Simulation summary

| Compound | Space group | System | Method | Remark | Result |
|---|---|---|---|---|---|
| reaction 3/2 NiSi2(s) + NiCl2(g) → 5/2 NiSi(s) + 1/2 SiCl4(g) | - | - | RPBE//rev-vdW-DF2 | this method missed its lab check, putting depositions too far uphill | reaction energy (electronic) -3.24 eV; reaction Gibbs energy at 200 °C with all gaseous species at partial pressures of 1 bar -2.69 eV; reaction Gibbs energy at 300 °C with all gaseous species at partial pressures of 1 bar -2.58 eV; reaction Gibbs energy at 400 °C with all gaseous species at partial pressures of 1 bar -2.47 eV |
| breakdown of C₂H₅ already adsorbed on ruthenium (10-15) into CH₃* and CH₂* | - | - | rev-vdW-DF2 | not checked against measurements | energy change of the surface reaction, each species adsorbed on its own -0.28 eV |
| alpha-quartz silica | #154 | substitutional Cu impurity at the Si site (CuSi), charge +1, spin 2, about C2 symmetry, nucleus: Si with 4 O at 1.60 to 1.65 Å, 3.08 Å from the atom with the most spin, mean of 2 alike | PBEsol on HSE06 geometries | a lower, rearranged state exists; the isotropic part lacks core polarization | isotropic ²⁹Si hyperfine parameter A_iso 1.74 MHz; A_dip(²⁹Si) (A∥ = A_iso + 2A_dip) -0.56 MHz |
| the reaction SiF3N(CH3)2* → N(CH3)2* + SiF3* on Si-terminated IrSi(011) (axes b < a < c) | - | - | rev-vdW-DF2 | this method missed its lab check | activation energy (Ea) relative to the adsorbed reactant state 0.21 eV; apparent activation energy relative to the gas-phase reactant -0.77 eV |
| W/Pt(111) (single adatom, B step, triangular microfacet) | - | - | RPBE | the same calculation in r2SCAN+rVV10 missed its lab check on metal adatoms; the adatom is metastable, as it's lower once it enters or rearranges the surface; the program warned about an electronic state | energy change on adsorbing a free atom at the step's foot (negative if bound) -6.836 eV |
| wurtzite zinc oxide | - | substitutional Li impurity at the Zn site (LiZn), charge -1, no free-carrier scattering, 1e20 defects/cm³ | PBEsol (partly with r2SCAN force constants) + T-matrix and Boltzmann transport | the same calculation in r2SCAN missed its lab check on dopants that give free carriers; the defect's scattering is probably a little low | average phonon-defect relaxation rate 1/τ at 1.5 THz, force-constant change only 0.49 ns⁻¹; average phonon-defect relaxation rate 1/τ at 2 THz, force-constant change only 1.5 ns⁻¹; average phonon-defect relaxation rate 1/τ at 3 THz, force-constant change only 15 ns⁻¹; average phonon-defect relaxation rate 1/τ at 4 THz, force-constant change only 15 ns⁻¹ |
| dissociative electron capture by gaseous C₄F₁₀ to give CF₃CFCF₂CF₃ + F⁻ | - | parent molecule: decafluorobutane | B2GP-PLYP-D3(BJ)//ωB97X-D3(BJ) | not checked against measurements | 0 K thermochemical limit for the reaction 1.44 eV |
| amorphous In-Zn oxide (In:Zn = 1:5) | - | O atom (bonded to 4 Zn; 3.52 Å from the defect) at an O vacancy holding one H (charge +1; as H on metal; the missing O was bonded to 1 In and 3 Zn; nearest metals Zn at 1.9 Å, Zn at 2.0 Å, In at 2.4 Å, Zn at 2.8 Å and Zn at 3.1 Å) | HSE06 on r2SCAN geometries | such values missed their lab check; a learned potential made the glass | ¹⁷O C_Q -2.85 MHz |
| Si(111) covered by 1 ML F (one per top Si atom) | - | etch step (*Si)SiF3 + F2(g) → *SiF + SiF4(g) (F2 breaking the last Si-Si back bond; once the site has reacted with 2 F2), 1.15 nm² cell | r2SCAN+rVV10 | this method missed its lab check on barriers; a higher saddle may lie on the way; a lower path may exist; an adsorbed atom starts beneath the surface; other bonds change too; the etchant has already bound at the start; the saddle may be that of another motion | forward activation barrier from an intermediate state 1.46 eV; saddle-point energy relative to the separated reactants 0.02 eV |
| substitutional H on one Si site 4.4 Å below the Si-terminated (112) surface of tetragonal WSi₂ | - | H sits at the side of the vacancy, whose formation is included | RPBE on rescaled rev-vdW-DF2 geometries | the same calculation in rev-vdW-DF2 missed its lab check on pure metals | substitution energy (H taken from gaseous ½ H2, Si returned to solid Si) 2.26 eV |
| perovskite polymorph of SrZrO₃ | - | (001) film at -3% biaxial strain, space group P21/m, pseudocubic axes a ≤ b | GGA-PBEsol | not checked against measurements | lattice parameter a 3.967 Å; lattice parameter b 3.967 Å; c-axis length 4.190 Å; V/f.u. 65.93 Å3; mean octahedron–anion–octahedron bond angle 153.8 deg; largest absolute difference between a cell angle and 90° 0.2 deg |
| fcc Cu/fcc Rh (110) interface | - | listed from the bottom up, matched at 9:8 surface cells, strained by up to 0.1%, each crystal's close-packed rows turned from the last one's by 19° | LAK + Landauer transport | the same calculation in r2SCAN missed its lab check; an idealized interface | resistance-area product 0.663 fΩ m²; mean electron reflection probability for incidence from the lower Cu 34.4 %; mean probability of electron backscattering into the upper Rh for incidence from that side 67.3 %; Landauer conductance divided by cross-sectional area 0.7677 ×10¹⁵ S/m² |